Calculated properties

gaseous Ru(C6H6)(chd), name: (benzene)(1,3-cyclohexadiene)ruthenium by G0W0@ωB97X-D3(BJ)//ωB97X-D3(BJ) (remark: not checked against measurements) → ionization energy of occupied level 25, counted from the highest, degenerate levels grouped 23.1 eV, ionization energy of occupied level 26, counted from the highest, degenerate levels grouped 24.0 eV, ionization energy of occupied level 27, counted from the highest, degenerate levels grouped 25.4 eV, ionization energy of occupied level 28, counted from the highest, degenerate levels grouped 26.8 eV
gaseous Mn(MeCp)(CO)2, name: dicarbonyl(methylcyclopentadienyl)manganese by G0W0@ωB97X-D3(BJ)//ωB97X-D3(BJ) (remark: not checked against measurements; a ground state's spin is unsure) → ionization energy of occupied level 25, counted from the highest, degenerate levels grouped 24.1 eV, ionization energy of occupied level 26, counted from the highest, degenerate levels grouped 27.2 eV, ionization energy of occupied level 27, counted from the highest, degenerate levels grouped 34.2 eV
gaseous FeCpCl(CO), name: carbonylchloro(cyclopentadienyl)iron by G0W0@ωB97X-D3(BJ)//ωB97X-D3(BJ) (remark: not checked against measurements; a ground state's spin is unsure) → ionization energy of occupied level 25, counted from the highest, degenerate levels grouped 23.0 eV, ionization energy of occupied level 26, counted from the highest, degenerate levels grouped 23.3 eV, ionization energy of occupied level 27, counted from the highest, degenerate levels grouped 27.8 eV, ionization energy of occupied level 28, counted from the highest, degenerate levels grouped 35.5 eV
gaseous CoOI2, name: diiodooxocobalt by G0W0@ωB97X-D3(BJ)//ωB97X-D3(BJ) (remark: not checked against measurements; a ground state's spin is unsure) → ionization energy of occupied level 25, counted from the highest, degenerate levels grouped 21.7 eV, ionization energy of occupied level 26, counted from the highest, degenerate levels grouped 22.3 eV, ionization energy of occupied level 27, counted from the highest, degenerate levels grouped 27.1 eV, ionization energy of occupied level 28, counted from the highest, degenerate levels grouped 29.6 eV
gaseous CoCp(SMe2), name: (cyclopentadienyl)(dimethyl sulfide)cobalt by G0W0@ωB97X-D3(BJ)//ωB97X-D3(BJ) (remark: not checked against measurements) → ionization energy of occupied level 25, counted from the highest, degenerate levels grouped 21.6 eV, ionization energy of occupied level 26, counted from the highest, degenerate levels grouped 23.3 eV, ionization energy of occupied level 27, counted from the highest, degenerate levels grouped 25.7 eV, ionization energy of occupied level 28, counted from the highest, degenerate levels grouped 26.1 eV
gaseous Ir(acac)2, name: bis(acetylacetonato)iridium by G0W0@ωB97X-D3(BJ)//ωB97X-D3(BJ) (remark: not checked against measurements) → ionization energy of occupied level 25, counted from the highest, degenerate levels grouped 16.5 eV, ionization energy of occupied level 26, counted from the highest, degenerate levels grouped 17.0 eV, ionization energy of occupied level 27, counted from the highest, degenerate levels grouped 17.2 eV, ionization energy of occupied level 28, counted from the highest, degenerate levels grouped 18.4 eV, ionization energy of occupied level 29, counted from the highest, degenerate levels grouped 19.3 eV, ionization energy of occupied level 30, counted from the highest, degenerate levels grouped 22.6 eV
gaseous Cu(dmae)2, name: bis(2-dimethylaminoethoxo)copper by G0W0@ωB97X-D3(BJ)//ωB97X-D3(BJ) (remark: not checked against measurements) → ionization energy of occupied level 25, counted from the highest, degenerate levels grouped 13.2 eV, ionization energy of occupied level 26, counted from the highest, degenerate levels grouped 13.4 eV, ionization energy of occupied level 27, counted from the highest, degenerate levels grouped 13.4 eV, ionization energy of occupied level 28, counted from the highest, degenerate levels grouped 13.8 eV, ionization energy of occupied level 29, counted from the highest, degenerate levels grouped 14.1 eV, ionization energy of occupied level 30, counted from the highest, degenerate levels grouped 14.1 eV